DFT results

Crystal; Case; Method; Remark; BE(Mo 3d5/2) relative to the Fermi edge with single-line experimental calibration [eV]; Mo 3d5/2 relative binding energy (substrate line set to zero) [eV]
bare Mo(110) slab; "surface Mo atom (bonded to 10 Mo, and to N of the adsorbate; 0.1 Å above the adsorbate-free surface's top heavy atom; one of 3 alike) beside reacted Ta(NMe2)5 (split into C8H24N4Ta (on Mo) and C2H6N (on Mo)), coverage 0.89 per nm²"; RPBE ΔSCF on r2SCAN+rVV10 geometries; "its lab check passed, but had no case like this; other products may be lower"; 227.72; -0.18